r²SCAN+rVV10 run on ZrBr4 (P2/c) (remark: doubtful: it includes the strain energy of another functional's geometry) finished: formation energy = -1.83 eV per atom [expt.: ZrBr4 (Pa-3): formation enthalpy -803 kJ/mol, or -1.66 eV/atom (298 K)]
SevenNet-l3i5 (machine-learned potential) run on Y2O2S (yttrium oxysulfide) (No. 15) finished: formation energy = -3.09 eV per atom
r2SCAN run on CsKPdO2 (No. 12) finished: formation energy = -1.10 eV per atom
HSE06+D3(BJ) run on Eu4AgAs (No. 65) finished: formation energy = -0.58 eV per atom
LDA run on Mg2Zr3O8 (No. 12) finished: formation energy = -3.34 eV per atom
r2SCAN run on Sr2MgPbTe4 (No. 10) finished: formation energy = -1.35 eV per atom
HSE06 run on Zn3CdSSeTe2 (Cm) finished: formation energy = -0.71 eV per atom
PBEsol run on TaNb2Al9 (No. 69) finished: formation energy = -0.40 eV per atom
LDA run on RuCu7 (No. 123) finished: formation energy = 0.16 eV per atom
LDA run on Zr4Si2CN (No. 164) finished: formation energy = -1.14 eV per atom
RPA@r²SCAN run on Mg4TaNbN6 (No. 8) finished: formation energy = -1.11 eV per atom
PBEsol run on CuCdAlS3 (No. 8) finished: formation energy = -0.74 eV per atom
BLYP run on Hf2AlSiGe (Imm2) finished: formation energy = -0.39 eV per atom
rSCAN run on BaZnGa (P-6m2) finished: formation energy = -0.34 eV per atom
PBEsol run on LuAgOSe (No. 129) finished: formation energy = -1.91 eV per atom
PBEsol run on chalcopyrite InGaP2 (No. 122) finished: formation energy = -0.30 eV per atom
optB86b-vdW run on TlPO4 (thallium(III) phosphate) (No. 82) (remark: doubtful: it includes the strain energy of another functional's geometry) finished: formation energy = -1.64 eV per atom
PBEsol+D3 run on Ba2MgF6 (No. 139) (remark: doubtful: it includes the strain energy of another functional's geometry) finished: formation energy = -3.79 eV per atom
r2SCAN run on Ca4SeS5 (No. 8) finished: formation energy = -1.78 eV per atom
vdW-DF-cx run on Ti3HfAl2C2 (P3m1) finished: formation energy = -0.74 eV per atom
SCAN run on HfRuCoAl (No. 216) finished: formation energy = -0.79 eV per atom
r2SCAN run on SnZn3Se4 (No. 160) finished: formation energy = -0.64 eV per atom
PET-OMat-S (machine-learned potential) run on W3Rh (No. 225) finished: formation energy = 0.24 eV per atom
PBEsol run on Nb2TiAu2 (No. 139) finished: formation energy = -0.15 eV per atom